DFT results

Cl on O's site in Ga3AlO6 (P-1) (site 2i at 0.23 0.33 0.39, in the growth that favours it most) was studied in r2SCAN with HSE06 band edges, where its ΔEf(q = +1) with the Fermi energy at the VBM equals -1.61 eV and its ΔEf(q = 0) with the Fermi energy at the VBM equals 2.98 eV.
Hydrogen on the nitrogen site (H_N) in alpha-Si₃N₄ (P31c) (site 2a at 0 0 0.29) was studied in r2SCAN with HSE06 band edges (remark: further charges may be stable), where its (2+/0) charge transition level above the VBM equals 1.71 eV, its (2+/0) charge transition level below the CBM equals 4.42 eV, its (0/-) charge transition level above the VBM equals 4.25 eV, its (0/-) charge transition level below the CBM equals 1.88 eV, its (-/2-) charge transition level above the VBM equals 4.32 eV and its (-/2-) charge transition level below the CBM equals 1.82 eV.
RbCdCO₃F(0001) (P6̄m2) (half a layer of RbF termination above CdCO₃, from the bulk band edges) was studied in r2SCAN, where its CBM depth below vacuum equals 2.51 eV.
Within r2SCAN, GaMg₃Sc₄(100) (P4/mmm) (Mg₃Ga termination above 4 Sc) is found to have a work function of 3.57 eV.
Gallium on the arsenic site complexed with copper on the gallium site (Ga_As–Cu_Ga) in ZB GaAs was studied in HSE06 (remark: Cu_Ga–Ga_As can rearrange into a lower defect), where its complex binding energy (positive means attraction) for Fermi energy at mid-gap equals 0.90 eV, its complex binding energy (positive means attraction) for Fermi energy at the conduction band edge equals -0.40 eV and its complex binding energy (positive means attraction) for neutral pair from neutral constituents equals 1.56 eV.
Ru₂CeSi₂(001) (I4/mmm) (half a layer of Ce termination above Si) was studied in r2SCAN, where its shift of the outer Ce atoms toward the vacuum, relative to the slab midplane equals -0.33 Å.
Within r2SCAN+rVV10 with HSE06 band edges, germanium on the arsenic site (Ge_As) in InAsS₃ (Pnma) (in the growth that favours it most) (remark: further charges may be stable) is found to have a formation energy for EF in the middle of the band gap of 0.84 eV.
CuAg₂AsS₄ (I4̄) was studied in r2SCAN, where its mean atomic volume equals 21.0 Å^3/atom.
Arsenic on the selenium site (As_Se) in chalcopyrite AlAgSe₂ (in the growth that favours it most) was studied in r2SCAN with HSE06 band edges, where its formation energy for EF in the middle of the band gap equals 0.97 eV.
Within r2SCAN+rVV10 with HSE06 band edges, a sulfur vacancy (V_S) in NaRbS (P4/nmm) (in the growth that favours it most) (remark: further charges may be stable) is found to have a ΔEf(q = +2) with the Fermi energy at the VBM of -2.82 eV, a ΔEf(q = +1) with the Fermi energy at the VBM of -1.65 eV and a ΔEf(q = 0) with the Fermi energy at the VBM of 0.85 eV.
A fluorine interstitial defect complexed with fluorine on the carbon site (Fᵢ–F_C) in 4H-SiC was studied in HSE06, where its complex binding energy (positive means attraction) for (F_C–Fᵢ)²⁺ formed from F_C³⁺ + Fᵢ⁻ equals 4.97 eV, its complex binding energy (positive means attraction) for (F_C–Fᵢ)⁺ formed from F_C²⁺ + Fᵢ⁻ equals 3.90 eV and its complex binding energy (positive means attraction) for (F_C–Fᵢ)⁰ formed from F_C⁺ + Fᵢ⁻ equals 2.20 eV.
Within HSE06, interstitial Ru in 2H-MoS2 (P63/mmc) is found to have a (0/-) charge transition level above the VBM of 0.88 eV, a (0/-) charge transition level below the CBM of 0.57 eV, a (-/2-) charge transition level above the VBM of 1.33 eV and a (-/2-) charge transition level below the CBM of 0.12 eV.